MgCu2-type Ru2Th was studied in r²SCAN, where its absolute value of eQV_zz/h at the ruthenium nucleus equals 80.3 MHz and its max. NQR freq. (Ru) equals 24.1 MHz.
Within r2SCAN+rVV10, AgSbSCl2 (space group Cmcm) is found to have a 4d orbital population per Ag atom (occupied states) of 9.8, an occupied Ag 4d band centre relative to the VBM of -2.92 eV, a 5s orbital population per Sb atom (occupied states) of 1.9, an occupied Sb 5s band centre relative to the VBM of -8.43 eV, a 5p orbital population per Sb atom (occupied states) of 2.2 and a 3p orbital population per S atom (occupied states) of 4.6.